Q: What does HSE06 give for a complex of Mg substituting for B and a missing N atom in h-boron nitride (at the measured lattice, charge +1, spin 1/2, about Cs symmetry, nucleus: N with 3 B at 1.44 to 1.45 Å, 2.45 Å from the atom with the most spin, mean of 2 alike)?
A: The ¹⁴N principal hyperfine coupling constant (smallest in magnitude) is 3.44 MHz, the ¹⁴N A-tensor eigenvalue of intermediate magnitude is 3.53 MHz, the largest-magnitude principal value of the ¹⁴N hyperfine tensor is 8.49 MHz and the core contribution to A_iso(¹⁴N) is -1.49 MHz.

Task: estimate the HISS result for defect complex of an oxygen vacancy and an added fluorine atom near the a-ZrO₂/a-Al₂O₃ heterointerface (at a depth of 0.1 Å in amorphous Al₂O₃ from interface 1) (remark: one site in one model; the defect moves or rebonds away from this site; a lower structure may be missing; includes a wider rearrangement of the stack; not checked against measurements).
Answer: energy of reaction for passivation, atoms referenced to F₂ molecules, Fermi energy at midgap of a-ZrO₂ (negative = exothermic) -2.92 eV and E_reaction (passivation by HF, −1/2 H₂) at EF = E_midgap of a-ZrO₂, negative for exothermic 0.12 eV

Task: estimate the r²SCAN result for an added Ag atom in nickel monosilicide (NiSi) (Pnma, #62) (occupying a Ni site after displacing its Ni atom).
Answer: partial charge on silver from Bader analysis -0.27 e, Ag site moment, m(Ag) 0 Bohr magnetons, defect relaxation volume 21.8 Å^3, d_min(Ag-Si) 2.42 Å and d_min(Ag-Ni) 2.53 Å

Task: estimate the HISS result for Ti substituting for Hf in zircon-type hafnium silicate (total magnetic moment 1 μB for q = -1 and 2 μB for q = -2) (remark: the carrier changes its orbital on the way; from an extrapolated curve; such barriers missed their lab check, and real ones can be far lower).
Answer: classical thermal barrier for electron capture from the 1D configuration-coordinate model, starting charge state -1 0.00 eV

Q: What does rev-vdW-DF2 on r2SCAN+rVV10 geometries give for one Kr atom in Sc₂O₃ in the amorphous state (most stable site in a single supercell, center 1.01 Å from the nearest unperturbed host atom, shortest guest–host distance d(Kr–Sc) = 2.71 Å) (remark: not checked against measurements; a learned potential made the glass; bonds of the glass change)?
A: The E(host + dissolved gas) − E(host) − E(free gas) is 3.00 eV.

Task: estimate the r²SCAN result for interstitial Sb (Sbᵢ) diffusion in zirconium carbide (ZrC) (Fm-3m, #225).
Answer: antimony Bader net charge in the minimum-energy state -0.96 e, magnetic moment of Sb in the lowest-energy state 0 Bohr magnetons, defect relaxation volume in the ground state 33.1 Å^3, minimum Sb-Zr distance in the ground state 2.61 Å and minimum Sb-C distance in the ground state 2.75 Å

Task: estimate the optB86b-vdW on r2SCAN geometries result for Ni substituting for Al in niobium trialuminide (NbAl₃) (I4/mmm, #139) (most stable of the symmetry-inequivalent sites, chemical-potential limits from the pure elements or the onset of spontaneous vacancies, other compounds neglected) (remark: not checked against measurements).
Answer: defect formation energy of dissolved Ni, Nb-rich chemical potentials, bulk Ni reference -0.20 eV and defect formation energy of dissolved Ni, Al-rich chemical potentials, bulk Ni reference 0.36 eV

Q: What does HSE06 on r2SCAN geometries give for an O atom (bonded to 2 In, 1 Ga and 1 Zn; to 1 In, 1 Ga and 1 Zn without the defect; 3.81 Å from the defect) at an O vacancy holding one H (charge -1; as H on metal; the missing O was bonded to 1 In, 1 Ga and 1 Zn; nearest metals Zn at 2.2 Å, Ga at 2.2 Å, In at 2.5 Å, Ga at 2.8 Å and Zn at 3.1 Å) in amorphous phase of In-Ga-Zn-O with 1:4:1 cation stoichiometry (remark: such values missed their lab check; a learned potential made the glass; it may ionize in a larger cell; metals trap two of the electrons, and in HSE06 such forms are almost never as stable as charge +1)?
A: The oxygen-17 quadrupolar coupling C_Q is -4.57 MHz.

Q: What does r²SCAN give for Si on Hf's site near the interface of amorphous HfO2 on amorphous In3GaZn2O8 (0.2 Å into the amorphous In3GaZn2O8 from interface 1, at a site bonded to 6 O) (remark: one site in one model; shallow levels aren't counted; includes a wider rearrangement of the stack)?
A: The lowest-formation-energy charge state with the Fermi level at the valence band edge of amorphous In₃GaZn₂O₈ is 2 e and the stable charge state with the Fermi level at the conduction band minimum of a-In₃GaZn₂O₈ is 0.00 e.

Task: estimate the PBEsol ΔSCF on r2SCAN+rVV10 geometries result for a surface Co atom (bonded to H and 9 Co, and to Ge of the adsorbate; 0.1 Å above the adsorbate-free surface's top heavy atom; one of 2 alike) beside the adsorbed product of the step GeH4 → GeH3* + H* on adsorbate-free Co (0001) facet (adsorbed at an areal density of 1.19/nm²) (remark: its lab check passed, but had no case like this; the product may have lower forms; about the mean of a spin-split line).
Answer: ΔBE(Co 2p3/2) vs. the substrate peak -0.03 eV

Task: estimate the r2SCAN+rVV10 result for polar o-HfO₂ with 6.25% of the cations replaced by La and 1.56% of the O sites left vacant as compensation ((111) film, 0% biaxial strain, Hf₃₀La₂O₆₃ SQS cell, homogeneous polarization switching with polar and spacer layers interchanged) (remark: this method missed its lab check; another path to the same state is lower; real films switch at far lower fields).
Answer: homogeneous-switching coercive field from the path's steepest slope, forward 15.0 MV/cm and backward intrinsic coercive field (maximum-slope estimate from the switching path) 7.7 MV/cm

Task: estimate the HSE06 result for a threefold-coordinated Si atom with one dangling bond and three Si neighbours, near the interface between HfO₂ and Si(001) (0.7 Å into the Si from interface 2, the lower (001) face of Si against HfO2, total charge 0, reaction: Si-H + H2O → Si-OH + H2) (remark: one path at one site in one model; an end point may not be fully relaxed; not checked against measurements).
Answer: initial-state energy EIS referenced to the isolated neutral passivated dangling bond and H₂O(g) -0.46 eV

Q: What does PBEsol ΔSCF on HSE06 geometries give for an O atom (bonded to 2 Si at 1.63 to 1.64 Å with an angle of 127°; 2.4 Å from the defect's centre; 2.3 Å into the amorphous SiO2 from the interface at the C face (000-1) of 4H-SiC) at an O vacancy (charge 0; 1.5 Å into the amorphous SiO2 from the interface at the C face (000-1) of 4H-SiC) in a stack of nitrided SiO₂ on the 4H-SiC{0001} faces (remark: atoms' shifts narrowly missed their lab check; one small model of the interface)?
A: The O 1s core-electron binding energy shift (ΔCEBE), zeroed at the interior average of the amorphous SiO₂ film without the defect is -0.41 eV, the initial-state term of the O 1s XPS chemical shift, measured from the mean peak position within the amorphous SiO₂ layer of the model without the defect is 0.14 eV and the screening contribution to the O 1s binding-energy shift with respect to the average inside the a-SiO₂ without the defect is -0.55 eV.

Task: estimate the RPBE on r2SCAN geometries result for Fe on Al's site in ScAl (Pm-3m) (rich limits set by the pure elements or spontaneous vacancies, ignoring other compounds) (remark: not checked against measurements).
Answer: defect formation energy of dissolved Fe, Sc-rich chemical potentials, bulk Fe reference -0.45 eV and defect formation energy of dissolved Fe, Al-rich chemical potentials, bulk Fe reference 0.41 eV

Q: What does DD-r2SCAN give for C on O's site next to Mg on Zr's site in monoclinic ZrO2 (P21/c) (in its lowest form at each charge) (remark: the supercell may bias an open shell's anisotropy; not checked against measurements)?
A: The lowest eigenvalue of the elastic dipole tensor in charge state 0 (positive for lattice expansion) is -5.4 eV, the second-largest principal component of the elastic dipole tensor for charge state 0 (positive if the defect expands the lattice) is 0.9 eV and the largest eigenvalue of the defect force-dipole tensor at charge 0 (positive when the defect expands the lattice) is 7.4 eV.

Q: What does G0W0@ωB97X-D3(BJ)//ωB97X-D3(BJ) give for gaseous Mo(OH)3 (name: trihydroxomolybdenum) (remark: not checked against measurements)?
A: The negative of the energy of occupied level 7 relative to vacuum, counted from the highest, degenerate levels grouped is 12.5 eV, the negative of the energy of occupied level 8 relative to vacuum, counted from the highest, degenerate levels grouped is 12.9 eV, the negative of the energy of occupied level 9 relative to vacuum, counted from the highest, degenerate levels grouped is 13.2 eV, the negative of the energy of occupied level 10 relative to vacuum, counted from the highest, degenerate levels grouped is 16.4 eV, the negative of the energy of occupied level 11 relative to vacuum, counted from the highest, degenerate levels grouped is 16.8 eV and the negative of the energy of occupied level 12 relative to vacuum, counted from the highest, degenerate levels grouped is 30.3 eV.

Q: What does PBEsol on HSE06 geometries give for a complex of Ge substituting for Al and Hf substituting for Al in 2H-aluminum nitride (charge +1, spin 1/2, about C1 symmetry, nucleus: Al with 4 N at 1.88 to 1.90 Å, 5.3 Å from the atom with the most spin) (remark: this charge is never the stable one)?
A: The ²⁷Al nuclear quadrupole coupling constant (NQCC) is 2.60 MHz and the ∫(ρ↑ − ρ↓) dV over the atom's Voronoi cell is 0.006 electrons.

Q: What does RPBE on r2SCAN geometries give for one impact of a neutral 15 eV Ar atom on initially bare Si(100), with buckled dimers (p(2×2)), after adding 13.5 F per nm² (incident along the normal, on a line that passes 0.72 Å from F 1.0 Å above the top and 1.81 Å from Si 0.2 Å below the top, slab at 0 K) (remark: not checked against measurements; one trajectory, not a mean)?
A: The net energy change of the relaxed slab plus any departed species at rest, relative to the pristine slab and the free projectile is 1.52 eV.

Task: estimate the r²SCAN result for a Ga atom (bonded to 4 O; 2.43 Å from the defect) at an O vacancy holding two H (charge +2; as one H on metal and a hydroxyl; the missing O was bonded to 1 Ga and 3 Zn; nearest metals Zn at 1.8 Å, Zn at 1.9 Å, Ga at 2.2 Å, Zn at 2.9 Å and Ga at 3.3 Å) in amorphous phase of In-Ga-Zn-O with 1:3:2 cation stoichiometry (remark: such values missed their lab check; a learned potential made the glass).
Answer: C_Q (e²qQ/h) of ⁷¹Ga -12.4 MHz and quadrupolar asymmetry 0.82

Q: What does r2SCAN+rVV10 give for AFE Pbca ZrO₂ containing substitutional C (3.12% of anion sites) and compensating O vacancies (3.12% of O sites) (no external stress, supercell composition Zr₃₂C₂O₆₀)?
A: The average QTAIM atomic charge of Zr is 2.65 e, the average QTAIM atomic charge of O is -1.35 e and the average QTAIM atomic charge of C is -1.92 e.

Q: What does HSE06 give for Pt substituting for Be in alpha-beryllium oxide (chemical potentials referenced to the elemental phases) (remark: a hybrid suits this metal reservoir poorly; not checked against measurements)?
A: The E_form at the VBM (q = -2) is 21.16 eV and the E_form at the VBM (q = -4) is 37.58 eV.

Task: estimate the harmonic transition-state theory on r2SCAN+rVV10//rev-vdW-DF2 result for the reaction CHC(CH)O* → CHCO* + CH* on Al/Ru-terminated RuAl(110) (remark: the same calculation in rev-vdW-DF2 missed its lab check on barriers; the slab's lower magnetic state isn't used).
Answer: log10 of the forward rate constant in s⁻¹ at 200 °C 8.9, log10 of the forward rate constant in s⁻¹ at 300 °C 9.7, log10 of the forward rate constant in s⁻¹ at 400 °C 10.3 and log10 of the reverse rate coefficient in s⁻¹ per surface site at 300 °C, for unit coverages of the reacting species 2.6

Task: estimate the ωB97X-D3(BJ) result for the reactant complex of the gas-phase ligand exchange Rh(EtCp)(CO)2 + AlCl3 → RhCl(CO)2 + Al(EtCp)Cl2 (singlet spin state).
Answer: rhodium–carbon distance for the bond that the reaction cleaves 2.19 Å, bond order (Mayer) of the Rh–C bond broken on going from reactants to products 1.97, aluminum–chlorine distance for the bond that the reaction cleaves 2.13 Å, bond order (Mayer) of the Al–Cl bond broken on going from reactants to products 1.09, Rh-Cl bond distance (bond that forms during the reaction) 3.70 Å and Rh-Cl Mayer bond order (bond formed by the reaction) 0.03

Task: estimate the r2SCAN+rVV10 + harmonic transition-state theory on rescaled r2SCAN geometries and vibrations result for Cl migration by the interstitial mechanism in Hf (P63/mmc) (in the fastest direction, within the (001) plane) (remark: not checked against measurements).
Answer: log10 of the diffusion coefficient in m²/s at 100 °C -34.1, log10 of the diffusion coefficient in m²/s at 400 °C -21.6, log10 of the diffusion coefficient in m²/s at 800 °C -15.7, activation energy for diffusion from the Arrhenius slope at 400 °C 2.10 eV and log₁₀ of the diffusivity prefactor in m²/s at 400 °C -5.8